Calculated properties

compound; system; method; remark; result
a-InZnO (In:Zn = 2:1); "O atom (neighbours In at 2.14 Å (which has 5 O), In at 2.17 Å (6 O), In at 2.19 Å (5 O), In at 2.25 Å (5 O); 2.91 Å from the defect) at an O vacancy (charge +2; the missing O was bonded to 2 In and 2 Zn; nearest metals Zn at 2.0 Å, In at 2.2 Å, Zn at 2.3 Å, In at 2.4 Å and In at 3.6 Å), 1 eV broadening applied, energy calibrant: measured ZnO peak"; r2SCAN with half a core hole; "such values missed their lab check; a learned potential made the glass; includes a lasting rearrangement of the glass"; "onset of the O K-edge absorption (where the cross-section reaches 0.25 Mb) 531.42 eV; centroid of the O K-edge absorption (over 528 to 548 eV) 538.35 eV; peak energy of the O K-edge absorption (1st of 3 peaks) 533.2 eV; peak energy of the O K-edge absorption (2nd of 3 peaks) 536.2 eV; peak energy of the O K-edge absorption (3rd of 3 peaks) 540.4 eV"
a-InGaZnO4 cooled at a rate of 270 × 10¹² K/s; O atom (neighbours Zn at 2.07 Å (which has 4 O), In at 2.12 Å (6 O), In at 2.15 Å (6 O), In at 2.17 Å (5 O)), pristine structure from quench run 5, 1 eV line broadening, absolute energy scale set by the measured peak of ZnO; LAK with a full core hole on r2SCAN geometries; "such values missed their lab check; a learned potential made the glass"; "onset of the O K-edge absorption (where the cross-section reaches 0.25 Mb) 531.70 eV; centroid of the O K-edge absorption (over 528 to 548 eV) 538.29 eV; peak energy of the O K-edge absorption (1st of 3 peaks) 533.7 eV; peak energy of the O K-edge absorption (2nd of 3 peaks) 537.2 eV; peak energy of the O K-edge absorption (3rd of 3 peaks) 539.9 eV"
amorphous In-Ga oxide (In:Ga = 1:2); "O atom (neighbours Ga at 1.82 Å (which has 4 O), Ga at 1.84 Å (4 O); 3.78 Å from the defect) at an O vacancy (charge 0; the missing O was bonded to 2 In and 1 Ga; nearest metals In at 1.6 Å, Ga at 1.8 Å, In at 2.7 Å, Ga at 3.0 Å and Ga at 3.3 Å), 1 eV broadening, energy scale calibrated to ZnO's measured peak"; r2SCAN with a full core hole; "such values missed their lab check; a learned potential made the glass"; "onset of the O K-edge absorption (where the cross-section reaches 0.25 Mb) 531.90 eV; centroid of the O K-edge absorption (over 528 to 548 eV) 538.22 eV; peak energy of the O K-edge absorption (1st of 3 peaks) 533.6 eV; peak energy of the O K-edge absorption (2nd of 3 peaks) 535.5 eV; peak energy of the O K-edge absorption (3rd of 3 peaks) 542.9 eV"
amorphous mixed oxide of indium, gallium and zinc in the atomic proportions 2:1:1; "O atom (of a hydroxyl; neighbours Ga at 1.89 Å (which has 4 O), In at 2.22 Å (6 O); H at 0.966 Å; 0.97 Å from the defect) at interstitial H (charge +1; as a hydroxyl; nearest metals Ga at 2.5 Å, In at 2.7 Å, In at 3.0 Å, In at 3.3 Å and Zn at 3.5 Å), 1 eV broadening applied, energy calibrant: measured ZnO peak"; LAK with a full core hole on r2SCAN geometries; "such values missed their lab check; a learned potential made the glass"; "onset of the O K-edge absorption (where the cross-section reaches 0.25 Mb) 533.63 eV; centroid of the O K-edge absorption (over 528 to 548 eV) 539.35 eV; peak energy of the O K-edge absorption (1st of 2 peaks) 535.4 eV; peak energy of the O K-edge absorption (2nd of 2 peaks) 541.1 eV"